Calculated properties

At the LAK on r2SCAN geometries level, Tl-doped 4H-SiC (P6₃mc, 3.0×10²¹ cm⁻³, 6.25% of Si sites substituted) (charge-neutral periodic doping, hexagonal site bonded to 4 carbon atoms, cell fixed to the undoped r2SCAN lattice, dopant site symmetry 3m, no spin-orbit interaction) (remark: not checked against measurements; another form is close in energy, and other methods may prefer it; its carriers are neither clearly free nor bound; the valence band edge is ill-defined) shows a calculated centre of gravity of the majority-spin impurity band in the band gap above the top of the valence band of 0.33 eV, a calculated E_bottom(in-gap impurity band, majority spin) − EV of -0.25 eV, a calculated upper limit of the majority-spin band of impurity gap states above the valence-band maximum (VBM) of 0.69 eV, an electron filling of the in-gap majority-spin dopant band of 80 %, a percentage thallium character of the dopant-induced in-gap band in the majority spin channel of 21 % and an in-gap IB weight on the NN atoms of Tl (majority spin, ↑) of 54 %.

At the LAK on r2SCAN geometries level, α-Ga₂O₃:Ti (R-3c) with Ti_Ga on 3.12% of Ga sites, 1.3×10²¹ cm⁻³ (periodic charge-neutral dopants, lattice of the undoped crystal from r2SCAN, site point group 1, no spin-orbit coupling) (remark: not checked against measurements; another form is close in energy, and other methods may prefer it) shows a calculated centre of gravity of the majority-spin impurity band in the band gap above the top of the valence band of 3.87 eV, a calculated E_bottom(in-gap impurity band, majority spin) − EV of 3.86 eV, a calculated upper limit of the majority-spin band of impurity gap states above the valence-band maximum (VBM) of 3.87 eV, an electron filling of the in-gap majority-spin dopant band of 96 %, a percentage titanium character of the dopant-induced in-gap band in the majority spin channel of 88 % and an in-gap IB weight on the NN atoms of Ti (majority spin, ↑) of 6 %.

At the r2SCAN on r2SCAN+rVV10 geometries level, 2H-MoTe2 (P63/mmc) with F on 1% of the Te sites (2.6×10²⁰ cm⁻³) (bulk layered crystal, periodic array of neutral dopants, at the undoped r2SCAN+rVV10 lattice, site symmetry m, no spin-orbit coupling) (remark: not checked against measurements; another form is close in energy, and other methods may prefer it) shows a calculated centre of gravity of the majority-spin impurity band in the band gap above the top of the valence band of 0.24 eV, a calculated E_bottom(in-gap impurity band, majority spin) − EV of 0.24 eV, a calculated upper limit of the majority-spin band of impurity gap states above the valence-band maximum (VBM) of 0.24 eV, an electron filling of the in-gap majority-spin dopant band of 100 %, a percentage fluorine character of the dopant-induced in-gap band in the majority spin channel of 4 % and an in-gap IB weight on the NN atoms of F (majority spin, ↑) of 52 %.

At the r2SCAN level, molybdenum-doped cubic SrTiO₃ (space group Pm-3m), 3.7% Ti-site substitution, 6.2×10²⁰ cm⁻³ (periodic array of neutral dopants, at the undoped r2SCAN lattice, site symmetry 4/mmm, no spin-orbit coupling) (remark: not checked against measurements; another form is close in energy, and other methods may prefer it; its carriers are neither clearly free nor bound) shows a calculated centre of gravity of the majority-spin impurity band in the band gap above the top of the valence band of 1.95 eV, a calculated E_bottom(in-gap impurity band, majority spin) − EV of 1.78 eV, a calculated upper limit of the majority-spin band of impurity gap states above the valence-band maximum (VBM) of 2.06 eV, an electron filling of the in-gap majority-spin dopant band of 96 %, a percentage molybdenum character of the dopant-induced in-gap band in the majority spin channel of 54 % and an in-gap IB weight on the NN atoms of Mo (majority spin, ↑) of 14 %.